With r2SCAN, we obtain for PbFeO2F [Imma] a net spin moment of 0.0 μ_B/atom.